Computed values

## amorphous SiO2 with 4.1 OH per nm², band of the antisymmetric Si-C stretch of CH3 bonded to Si (mixed with the skeletal bend at Si bonded to two C and two O; rock of CH3 bonded to Si; one mode per cell) at the reacting site after the step O-H* + SiMe3(OEt) → O-SiMe2(OEt)* + CH4, 1.5 nm² cell
DFT-PBEsol results
remark: one small patch, and a learned potential made the glass; the product may have lower forms
⟨d⟩ of the stretching bonds: 1.851 Å

## NH₂/NH-terminated β-Si₃N₄(10-10) (4.5 NH₂ nm⁻², 4.5 NH nm⁻²), band of the Si-N stretch of NH2 bonded to Si (3 modes per cell), 1.3 nm² cell
HSE06-D3(BJ) results
⟨d⟩ of the stretching bonds: 1.727 Å

## amorphous InGaZnO₄ surface model (OH coverage = 6.9 nm⁻²), band of the Ga-O stretch of O bonded to Ga and Si (one mode per cell) at the reacting site before the step O-H* + O-SiH2(NHtBu)* → (O)2SiH2* + tBuNH2 (earlier: SiH2(NHtBu)2 binds at O-H and loses NHtBu as tBuNH2), 1.2 nm² cell
DFT-PBEsol results
remark: one small patch, and a learned potential made the glass
⟨d⟩ of the stretching bonds: 1.799 Å